Computed values

formula & symmetry & system & theory & result \\
\hline
GdRuC$_{2}$ & Cmcm, #63 & - & r2SCAN & carbon 2p occupation number per atom 3.1; centre of gravity of the occupied C 2p states with respect to the Fermi energy -4.99 eV \\
W2Ru6B & Fm-3m & - & r2SCAN & spectral reflectance R(λ) at 450 nm 63 %; spectral reflectance R(λ) at 550 nm 69 %; spectral reflectance R(λ) at 633 nm 68 %; spectral reflectance R(λ) at 650 nm 69 % \\
Sr2RhCu3Sb4 & P-4m2 & - & r2SCAN & abs. cross section per particle volume (small sphere in water, 400–700 nm) 23 μm²/μm³; abs. cross section per particle volume (small sphere in water, 700–1350 nm) 7.3 μm²/μm³ \\
CaIrAl$_{2}$ & Pnma, #62 & - & r2SCAN & lightness in the CIE L*a*b* color space 75; a* (CIELAB colour) 1; b* 4; chroma (C*$_{ab}$) 4 \\
TlHP$_{2}$O$_{6}$ & P$\bar{1}$, #2 & - & r2SCAN & effective mass of electrons at an angle of 7° to the crystallographic a axis 0.79 mₑ; effective electron mass at 24° to the [111] direction 1.0 mₑ; effective electron mass at 6° to the [1$\bar{1}$1] direction 1.6 mₑ \\
SrCaSi & P4/nmm, #129 & - & r2SCAN & minimum calcium–silicon bond distance d$_{min}$ 3.03 Å; minimum strontium–silicon bond distance d$_{min}$ 3.14 Å \\
RbGeI$_{2}$Br & Cm, #8 & - & r²SCAN+rVV10 & occupied I 5p band centre relative to the VBM -2.83 eV; bromine 4p occupation number per atom 5.4; occupied Br 4p band centre relative to the VBM -3.41 eV \\
K$_{2}$NpS$_{3}$ & C2/m, #12 & 237Np Mössbauer effect & r²SCAN+rVV10 & chemical isomer shift of neptunium with respect to NpAl$_{2}$ -3 mm/s \\